Computed values

monoclinic LiGe2P3 in Cm; PET-OMat-S (machine-learned potential); compression modulus: 48 GPa
triclinic Ag5PdAl in P1, at 8 GPa; DFT-r2SCAN; a-axis lattice constant: 4.765 angstrom; lattice parameter b: 4.894 angstrom; unit-cell edge length c: 4.910 angstrom; D_calc: 10.23 g/cm³; mean NN distance: 2.720 angstrom; shortest bond length from Pd to its first coordination sphere: 2.670 angstrom
Cr4Cu2CN in Pmm2, -1.5% uniaxial strain along [001]; DFT-r2SCAN (remark: doubtful); density of states N(E) averaged over approximately EF ± 0.2 eV: 0.703 states/eV per atom; spin polarization near EF: -17.40 %; largest local magnetic moment (spin contribution): 2.310 Bohr magnetons
B19 WIr, uniaxial strain ∥ [001]: +2.4%, transverse dimensions constant; DFT-r2SCAN; mean NN distance: 2.727 angstrom; shortest bond length from Ir to its first coordination sphere: 2.727 angstrom; maximum first-shell bond length around iridium: 2.859 angstrom